Calculated properties

[HISS] tungsten substituting for zinc together with added hydrogen near the amorphous HfO₂/amorphous InGaZn₄O₇ interface, 2.7 Å into the amorphous InGaZn4O7 from interface 1 (remark: one site in one model; a metastable level in HSE06; the glass itself may hold the carrier; includes a wider rearrangement of the stack; not checked against measurements): E_t − E_v (+3/+2), a-InGaZn₄O₇ = 2.88 eV
[HISS] nitrogen on the oxygen site near the interface of a-Al₂O₃ on a-InGaZn₄O₇, 6.4 Å into the amorphous InGaZn4O7 from interface 1, at a site bonded to 1 Ga + 1 In + 2 Zn (remark: one site in one model; a metastable level in HSE06; the same calculation in HSE06 missed its lab check): E_t − E_v (0/-1), a-InGaZn₄O₇ = 1.41 eV